Calculated properties

Q: What does HSE06 give for RaMn2Sb2 [I4/mmm]?
A: The calculated E_gap is 0.9 eV.

Task: estimate the r2SCAN result for Sc2ZrIr3 [P4/mmm].
Answer: colour parameter L* 76, a* value 3, b* 12 and CIE 1976 a,b chroma 12

Task: estimate the r2SCAN result for Ag5PdF8 [I-4].
Answer: Pd magnetic moment 0.07 Bohr magnetons

Q: What does r2SCAN give for MnRhGe [Ima2]?
A: The formation energy is -0.5 eV/atom.

Q: What does r2SCAN give for Fe3Ni4 [I4/mmm]?
A: The Fe 3d projected DOS at the Fermi level (states/eV per Fe atom) is 0.28 and the Ni 3d projected DOS at the Fermi level (states/eV per Ni atom) is 0.91.

Q: What does r2SCAN give for ScCuAu4Al2 [R-3m]?
A: The colour parameter L* is 80, the a* value is 2, the b* is 2 and the CIE 1976 a,b chroma is 3.

Task: estimate the HSE06 result for Bi4(BO3)4(O2) [P-1].
Answer: calculated E_gap 1.6 eV

Task: estimate the r2SCAN result for FeIr2Ge4 [C2/m].
Answer: occupation n_4p per Ge atom 2.6 and EF-referenced center of mass of the occupied Ge 4p partial DOS -3.63 eV

Q: What does r2SCAN give for NbAsO4 [P-1]?
A: The electron effective mass at 19° from the a axis is 1.2 mₑ, the effective mass mn* for electrons 15° away from [110] is 1.5 mₑ and the electron effective mass me* at 4° from the (001) normal is 12 mₑ.

Task: estimate the r²SCAN+U result for Tl2UBr2Cl4 [C2/m].
Answer: average Bader charge of Tl 0.78 e, average Bader charge of U 2.37 e, average Bader charge of Br -0.64 e and average Bader charge of Cl -0.66 e

Task: estimate the r2SCAN result for TiBe3 [R-3m].
Answer: plasma frequency 3.53 eV, root-mean-square Fermi velocity 3.84 ×10⁵ m/s, ρ0λ product 16.6 ×10⁻¹⁶ Ω m², lowest free-carrier plasma energy 3.44 eV, ωp,max 3.58 eV and ρλ along the most favorable axis 16.0 ×10⁻¹⁶ Ω m²

Task: estimate the r2SCAN result for Sr3Zn [P4/mmm] (remark: metallic, and in good metals electrons carry most of the heat).
Answer: Wiedemann–Franz electronic thermal conductivity at room temperature 30 W/(m K), B/G 1.49, longitudinal acoustic velocity 3.17 km s⁻¹, sound velocity vT (shear mode) 1.89 km s⁻¹, vm 2.09 km s⁻¹, Debye characteristic temperature 179 K and minimum lattice thermal conductivity κ_min 0.32 W/(m K)